Simulation summary

Crystal  System  Theory  Remark  Stable charge q between the valence and conduction band edges of a-In2O3 [e]
N-decorated O vacancy near the interface of amorphous HfO2 on amorphous In2O3  6.5 Å into the amorphous In2O3 from interface 1  r2SCAN  one site in one model; shallow levels aren't counted; the defect moves or rebonds away from this site; includes a wider rearrangement of the stack; a more oxidized form may be more stable; its depth differs with its charge  5